Simulation summary

| Formula | Case | Functional | Remark | Isotropic hyperfine coupling constant of ⁶⁷Zn [MHz] | ⁶⁷Zn dipolar hyperfine coupling T (A∥ = a$_{iso}$ + 2T) [MHz] |
|---|---|---|---|---|---|
| zincite (ZnO) | K replacing Zn, charge 0, spin 1/2, about Cs symmetry, nucleus: Zn with 4 O at 1.95 to 1.98 Å, 3.32 Å from the atom with the most spin | r²SCAN on HSE06 geometries | the isotropic part lacks core polarization | -4.45 | 0.39 |